Formula	Symmetry	System	Method	Surface energy [J/m²]
CsRbH2Cl4	I422	(100) surface, 7.2 Å film	r2SCAN	0.11